When tris(cyclopentadienyl)lanthanum adsorbed on OH-terminated amorphous SiO2 (4.1 OH nm⁻²) (1.45 nm² cell) is calculated with r²SCAN+rVV10 (remark: one patch of a glass that a learned potential made; the slab has a lower form), the Δμ per cell on adsorption (positive for positive end outward) is -0.36 e Å, the ZPE correction to the adsorption energy is 0.03 eV and the harmonic adsorption entropy at 250 °C and 1 bar is -193 J/(mol K).